Simulation summary

TPSS predicts that W2Re intermetallic (Fmmm) has a density of states within about 0.2 eV of the Fermi energy of 0.744 states/eV per atom and an average v_F of 6.788 10⁵ m/s.
PBE predicts that LaPdGa2 (Cmmm) (-3% uniaxial strain along [001], other dimensions held) has a density of states within about 0.2 eV of the Fermi energy of 0.641 states/eV per atom, a strain-induced change in total energy of 8.755 meV atom⁻¹ and an axial stress under uniaxial loading (tensile positive) of -3.724 GPa.
PBE predicts that the tungsten cobalt boride W2CoB2 (Immm) (at 6 GPa) has a density of states within about 0.2 eV of the Fermi energy of 0.468 states/eV per atom.
r²SCAN gives TaAsSi (P3212) a density of states within about 0.2 eV of the Fermi energy of 0.408 states/eV per atom.
r²SCAN predicts that zirconium ditelluride (P-3m1) (+3% biaxial strain in the (0001) plane, other dimensions held) has a density of states within about 0.2 eV of the Fermi energy of 0.207 states/eV per atom and an average v_F of 4.161 10⁵ m/s.
PBEsol gives indium (Pm-3m) a density of states within about 0.2 eV of the Fermi energy of 0.534 states/eV per atom and an average v_F of 13.46 10⁵ m/s.
r²SCAN gives protactinium nitride (Fm-3m) a density of states within about 0.2 eV of the Fermi energy of 0.579 states/eV per atom, a G_VRH of 98.67 GPa, an aggregate Young's modulus Y (VRH) of 259.4 GPa, a c11 of 436.7 GPa, a c12 of 131.5 GPa and a c44 of 73.15 GPa.
PBEsol predicts that Pb2GeSi5 (Cm) (remark: doubtful) has a density of states within about 0.2 eV of the Fermi energy of 0.102 states/eV per atom.